We ran RPBE ΔSCF on r2SCAN+rVV10 geometries on a C atom (bonded to 3 H and Si; one of 3 alike) of intact adsorbed SiMe3Cl on bare TiN(100) (coverage 0.86 per nm²) (remark: its lab check passed, but had no case like this; at best metastable, as a reacted form is lower; the hole is probably overscreened in this small cell) and found that its Fermi-referenced C 1s XPS binding energy calibrated to a single measured peak is 285.75 eV.